Zn2Au2O3 (space group R-3m, rhombohedral) / DFT-r2SCAN / density 11.53 g/cm^3 / E_hull (compound itself excluded from the hull) 270 meV per atom / crystal binding energy relative to isolated atoms 3.33 eV atom⁻¹ / total density of states (TDOS) at E_F 0.60 per eV per atom
CdF2 (space group P42/mnm, tetragonal) / DFT-r2SCAN / density 5.46 g/cm^3 / E_hull (compound itself excluded from the hull) 47 meV per atom / crystal binding energy relative to isolated atoms 3.39 eV atom⁻¹ [lab value: CdF2 (Fm-3m): density 6.33 g/cm³ (298 K), cohesive energy 229.8 kcal/mol, or 3.322 eV per atom]